Within DFT-r2SCAN, CaCuGa6 (P4/mmm) is found to have a Ca 3d contribution to N(E_F) in states per eV per Ca atom of 0.21, a Cu 3d contribution to N(E_F) in states per eV per Cu atom of 0.048, a Ga 4s contribution to N(E_F) in states per eV per Ga atom of 0.049 and a Ga 4p contribution to N(E_F) in states per eV per Ga atom of 0.18. Sc3Pt12Al (P4/mmm) was studied in DFT-r2SCAN, where its absorptive part of the interband relative permittivity at 3 eV equals 24 and its absorptive part of the interband relative permittivity at 5 eV equals 8.7.